{"compound": "HfEr2S5", "space_group": "Pnma", "system": "erbium-site magnesium, in the growth that favours it most", "method": "r2SCAN with HSE06 band edges", "remark": "further charges may be stable", "formation energy with the Fermi level at midgap [eV]": 0.77}
{"compound": "rutile TaO2", "space_group": "P42/mnm", "method": "DFT-r2SCAN", "total DOS at the Fermi energy calculated with SOC [per eV per atom]": 0.38, "SOC-corrected cohesive energy [eV atom⁻¹]": 7.20}
{"compound": "Ba2Cd(BO3)2", "space_group": "C2/m", "system": "(11-2) surface, ending in O over O and Ba", "method": "DFT-r2SCAN", "surface LUMO depth below the bulk conduction band minimum [eV]": 0.20, "mean in-plane tensile surface stress [N/m]": 0.7}
{"compound": "Zn2La", "space_group": "Imma", "system": "(101) surface, terminated by La over La and, on the other side, terminated by 2 Zn over 2 Zn", "method": "DFT-r2SCAN", "mean specific surface energy [J m⁻²]": 1.16, "tensile surface stress averaged over both faces and all in-plane directions [N/m]": 0.1}
{"compound": "GdVxAl1−xO3 (x = 0.625)", "space_group": "Pnma", "system": "chemically disordered alloy", "method": "r2SCAN+U", "enthalpy of formation [eV atom⁻¹]": -3.39}
{"compound": "sapphire (aluminum(III) oxide)", "system": "carbon–oxygen complex (C_Al–O_i)", "method": "DFT-HSE06", "remark": "some electrons of C_Al–O_i(-5) may be the host's own; C_Al–O_i(-5) may not be converged; C_Al–O_i(-7) is lower with its parts further apart; the host may rearrange around C_Al–O_i(-7); some electrons of C_Al–O_i(-7) may be the host's own; C_Al–O_i(-7) may not be converged", "(-5/-7) level relative to the valence band maximum [eV]": 7.69, "(-5/-7) level's depth below the conduction band minimum [eV]": 0.42}
{"compound": "ScBiS2", "space_group": "P3m1", "method": "r2SCAN+rVV10", "enthalpy of formation [eV atom⁻¹]": -1.40}
{"compound": "Sr2FeTaO6", "space_group": "P21/c", "system": "(10-1) surface, ending in half a plane of O over half a plane of O and O, from the bulk band edges", "method": "r2SCAN+U", "valence band maximum below the vacuum level [eV]": 6.64}
{"compound": "SnSr2", "space_group": "Pnma", "system": "interstitial hydrogen atom, in the growth that favours it most", "method": "r2SCAN with HSE06 band edges", "remark": "further charges may be stable", "formation energy with the Fermi level at midgap [eV]": 0.63}
{"compound": "cubic boron monoarsenide", "system": "arsenic–silicon complex (As_B–Si_B)", "method": "DFT-HSE06", "remark": "shallow levels aren't counted", "most positive stable net charge [e]": 3, "lowest stable charge state [e]": -1}
{"compound": "cesium enneachlorodithallate(III)", "space_group": "R-3c", "system": "(11-20) surface, terminated by 2 Cl over 2 Cs", "method": "r2SCAN+rVV10", "mean in-plane tensile surface stress [N/m]": 0.0}
{"compound": "CuC4N2H4Cl2", "space_group": "C2/m", "system": "(100) surface, ending in 2 H over Cl", "method": "r2SCAN+rVV10", "cleavage energy [meV Å⁻²]": 22.5, "mean in-plane tensile surface stress [N/m]": 0.1}